First-principles data

Compound, Case, Method, Remark, Hydrogen-bond length from H to N [Å]
(0001) face of beta-Si3N4 carrying 6.0 NH2 sites and 6.0 NH sites per nm², "band of the antisymmetric N-H stretch of weakly hydrogen-bonded NH2 bonded to Si (one mode per cell) at the reacting site after the step N-H* + SiMe2(NMe2)2 → N-SiMe2(NMe2)* + HNMe2, 1.5 nm² per periodic cell", r2SCAN+rVV10, the product may have lower forms, 2.38